## bare (111)-oriented rhodium surface, surface Rh atom (bonded to 2 H and 9 Rh; level with the adsorbate-free surface's top heavy atom) beside reacted H2 (split into 2 × H (on Rh)), coverage 1.01 per nm²
r²SCAN on r²SCAN+rVV10 geometries results
remark: other products may be lower
Q_Bader of Rh (ground state): 0.05 e
Bader charge of Rh with the core hole (hole charge included): -0.08 e